triclinic Mg₄BeSi₅F₃₀ (P1) was studied in G0W0 from r²SCAN, before the exciton, where its calculated fundamental gap from G0W0 without electron–hole interaction equals 13.57 eV. monoclinic SnNbO₃F (Cc) was studied in G0W0 from r²SCAN, before the exciton, where its calculated fundamental gap from G0W0 without electron–hole interaction equals 4.11 eV. Within G0W0 from r²SCAN, before the exciton, triclinic C₄₂H₂₂O₂N₆S₈ (P1̄) is found to have a calculated fundamental gap from G0W0 without electron–hole interaction of 1.90 eV. Within G0W0 from r²SCAN, before the exciton, Ba2NiPdO4 (P21/m) is found to have a calculated fundamental gap from G0W0 without electron–hole interaction of 2.61 eV.